## monoclinic CaSrLi8B4O12 (P2/m, no. 10), +4.5% shear, axes [001] and [010]
PBE results
average nearest-neighbour interatomic distance: 1.652 Å
shortest O–X distance (X in the first shell): 1.388 Å
maximum distance from O to its first-shell neighbors: 1.406 Å